Calculated properties

[HSE06] Ru2Ir2Co (Immm): net magnetic moment μ = 0.7 μB/atom
[rSCAN] PtCo2Cu3 (P-6m2): net magnetic moment μ = 0.6 μB/atom
[WC] Zr4AuIn3 (P4/mmm): mean atomic volume = 21 Å³ per atom
[r2SCAN] V2CGe (P63/mmc), +1.12% shear strain between [1-100] and [11-20]: electron-phonon coupling constant λ = 0.484, electron mean free path (EMFP) at room temperature = 4.561 nm